Q: What does r2SCAN+rVV10 give for a free-standing (001) film of 4 cation layers cut from polar orthorhombic (Pca21) ZrO2 (polar axis c, with 1 × (F⁻ added on the positive face and O replaced by F on the negative face) per 27 Å² cell) (remark: not checked against measurements; rough, as the bare film leaves this phase)?
A: The ΔE_rxn per surface charge pair for bare slab + HF → modified slab + H2O is -1.812 eV.

Q: What does PBEsol on r2SCAN+rVV10 geometries give for a free-standing (001) film of 6 cation layers cut from tetragonal (P42/nmc) Hf0.5Zr0.5O2 (indexed on a 3.6 × 3.6 × 5.2 Å cell, Hf and Zr in alternate planes, with 3 H2O taken up on each face per 26 Å² cell) (remark: the same calculation in r2SCAN+rVV10 missed its lab check; the film left that phase as it relaxed, and what it became depends on the search)?
A: The ΔE_ads per H2O vs. the bare slab (exothermic if negative) is -1.099 eV.

Task: estimate the r2SCAN on r2SCAN+rVV10 geometries result for a free-standing (111) film of 5 cation layers cut from polar orthorhombic (Pca21) HfO2 (polar axis c, with 2 H2O taken up on each face per 45 Å² cell) (remark: the same calculation in r2SCAN+rVV10 missed its lab check; includes the effect of the field from its faces' net charge).
Answer: ΔE_ads per H2O vs. the bare slab (exothermic if negative) -1.440 eV